Computed values

Compound; Symmetry; System; Functional; Result
RbB2PO6; No. 122; temperature: 300; Boltzmann equation in r2SCAN; "isotropic average of the lattice thermal conductivity at 300 K at the r2SCAN level 2.25 W/m·K; 300 K lattice thermal conductivity (LTC) in the lowest-κ direction from r2SCAN Boltzmann transport calculations 2.19 W/m·K; ratio of maximum to minimum directional lattice thermal conductivity at 300 K from the Boltzmann transport equation with the r2SCAN functional 1.05; r2SCAN Boltzmann-equation mean phonon linewidth relative to frequency at 300 K 2.67 %; off-diagonal share of the lattice thermal conductivity at 300 K from r2SCAN Boltzmann transport 47.37 %"
Al2Sn2O7; No. 227; -; r2SCAN; "G 93 GPa; Young's modulus of elasticity 245 GPa"